First-principles data

crystal, space group, method, result
AlAgRb₂As₂, "Ibam, No. 72", r2SCAN + SOC, valence-band spin splitting Δ_v 0.00 meV; valence-band spin-splitting constant 0.00 eV Å; conduction-electron spin splitting 0.00 meV; spin-splitting parameter α of the conduction band 0.00 eV Å
Zn₂SrN₂, "P-3m1, No. 164", r2SCAN + SOC, valence-band spin splitting Δ_v 0.00 meV; valence-band spin-splitting constant 0.00 eV Å; conduction-electron spin splitting 0.00 meV; spin-splitting parameter α of the conduction band 0.00 eV Å
K₁₀O₃Br₄, "I4/mmm, No. 139", r2SCAN + SOC, valence-band spin splitting Δ_v 0.00 meV; valence-band spin-splitting constant 0.00 eV Å; conduction-electron spin splitting 0.00 meV; spin-splitting parameter α of the conduction band 0.00 eV Å
ordered Hg₀.₅Cd₀.₅I, "R3m, No. 160", r2SCAN + SOC, valence-band spin splitting Δ_v 6 meV; conduction-electron spin splitting 28 meV; spin-splitting parameter α of the conduction band 0.38 eV Å
NH₄NaLi₂S₂O₈, "C2, No. 5", r2SCAN + SOC, valence-band spin splitting Δ_v 1 meV; conduction-electron spin splitting 0.00 meV
Ni₃Tl₂S₄, "Fmmm, No. 69", r2SCAN + SOC, valence-band spin splitting Δ_v 0.00 meV; valence-band spin-splitting constant 0.00 eV Å; conduction-electron spin splitting 0.00 meV; spin-splitting parameter α of the conduction band 0.00 eV Å
C₁₁H₁₂Cl₂N₂S₂, "Fdd2, No. 43", r2SCAN + SOC, valence-band spin splitting Δ_v 1 meV; conduction-electron spin splitting 2 meV
HgP, R-3m, r2SCAN + SOC, valence-band spin splitting Δ_v 0.00 meV; valence-band spin-splitting constant 0.00 eV Å; conduction-electron spin splitting 0.00 meV; spin-splitting parameter α of the conduction band 0.00 eV Å
NbInBi₂O₇, "Imma, No. 74", r2SCAN + SOC, valence-band spin splitting Δ_v 0.00 meV; valence-band spin-splitting constant 0.00 eV Å; conduction-electron spin splitting 0.00 meV; spin-splitting parameter α of the conduction band 0.00 eV Å
Na₂Si₃P₃, "C2/m, No. 12", r2SCAN + SOC, valence-band spin splitting Δ_v 0.00 meV; valence-band spin-splitting constant 0.00 eV Å; conduction-electron spin splitting 0.00 meV; spin-splitting parameter α of the conduction band 0.00 eV Å
GaGeAsS, "P3m1, No. 156", r2SCAN + SOC, valence-band spin splitting Δ_v 31 meV; conduction-electron spin splitting 0.00 meV; spin-splitting parameter α of the conduction band 0.14 eV Å
C₁₇H₁₀BrNO₄, "P2₁, No. 4", r2SCAN + SOC, valence-band spin splitting Δ_v 4 meV; conduction-electron spin splitting 1 meV
RbInS₂O₈, "C2/m, No. 12", r2SCAN + SOC, valence-band spin splitting Δ_v 0.00 meV; valence-band spin-splitting constant 0.00 eV Å; conduction-electron spin splitting 0.00 meV; spin-splitting parameter α of the conduction band 0.00 eV Å
ZnBa₂S₂F₂, "P-4m2, No. 115", r2SCAN + SOC, valence-band spin splitting Δ_v 0.00 meV; conduction-electron spin splitting 0.00 meV
AuCa₈P₅, "I-4, No. 82", r2SCAN + SOC, valence-band spin splitting Δ_v 19 meV; conduction-electron spin splitting 400 meV
Sc₂TeO₆, "P4₂/mnm, No. 136", r2SCAN + SOC, valence-band spin splitting Δ_v 0.00 meV; valence-band spin-splitting constant 0.00 eV Å; conduction-electron spin splitting 0.00 meV; spin-splitting parameter α of the conduction band 0.00 eV Å